First-principles data

[r2SCAN] Sr2NpO5(OH) [P1]: E_form = -2.71 eV/atom
[r2SCAN] Al2 Pd1 Zr1 [No. 123]: E_form = -0.73 eV/atom
[r2SCAN] MgIr2Ge [Fm-3m]: E_form = -0.35 eV/atom
[r2SCAN] Sr2 Zn1 [No. 139]: E_form = -0.13 eV/atom
[r2SCAN+rVV10] Cl5 K3 Pd1 [No. 127]: E_form = -1.77 eV/atom
[r2SCAN] Hf7Co2As2 [Imm2]: E_form = -0.61 eV/atom
[r2SCAN+U] Cs1 Cu1 F6 Fe1 [No. 1]: E_form = -2.52 eV/atom
[r2SCAN] C1 N1 Sb1 Ti3 [No. 164]: E_form = -1.10 eV/atom
[r2SCAN+rVV10] C12H23NO6 [No. 1]: E_form = -0.43 eV/atom
[r2SCAN] sodium aluminum molybdate [No. 164]: E_form = -2.40 eV/atom
[r2SCAN+U] BiCuF6 [R-3]: E_form = -2.07 eV/atom
[r2SCAN] Ca1 Cu1 Ge2 Pt1 [No. 119]: E_form = -0.60 eV/atom
[r2SCAN] As2 Ca2 Rh3 [No. 12]: E_form = -0.78 eV/atom
[r2SCAN+rVV10] Al1 Ca2 Pd1 [No. 160]: E_form = -0.47 eV/atom
[r2SCAN] Ni3PtSi4 [P21/m]: E_form = -0.53 eV/atom
[r2SCAN] Cs2 F6 Rb1 Y1 [No. 2]: E_form = -3.58 eV/atom
[r2SCAN] TiNbRu [Cmcm]: E_form = -0.53 eV/atom
[r2SCAN] Co2 Mo1 Ta3 [No. 42]: E_form = -0.12 eV/atom
[r2SCAN+rVV10] Ac1 Pa1 Pb2 Se6 [No. 146]: E_form = -1.32 eV/atom
[r2SCAN+rVV10] Br8 Ca2 Na1 Pu1 [No. 10]: E_form = -2.06 eV/atom
[r2SCAN] Hf1 Pd2 Zn3 [No. 191]: E_form = -0.48 eV/atom
[r2SCAN+rVV10] K2NaSbSe4 [I-42m]: E_form = -0.99 eV/atom
[r2SCAN] Ag2 Ba1 In2 La2 [No. 166]: E_form = -0.41 eV/atom
[r2SCAN+rVV10] Ca6In2NS [Fm-3m]: E_form = -1.03 eV/atom
[r2SCAN] Sc2 Zr3 [No. 166]: E_form = 0.08 eV/atom
[r2SCAN] Ag8 Sc3 [No. 12]: E_form = -0.20 eV/atom
[r2SCAN+rVV10] Br5 Ca1 Cu1 K2 [No. 36]: E_form = -1.74 eV/atom
[r2SCAN+rVV10] C4H12BrP [No. 186]: E_form = -0.29 eV/atom
[r2SCAN] H1 K2 P1 Zn1 [No. 11]: E_form = -0.45 eV/atom
[r2SCAN] Ti3 V1 Zn4 [No. 47]: E_form = -0.21 eV/atom
[r2SCAN] Mg1 O12 S3 Zr1 [No. 161]: E_form = -2.10 eV/atom
[r2SCAN] Au1 Nd1 Sb1 [No. 194]: E_form = -1.05 eV/atom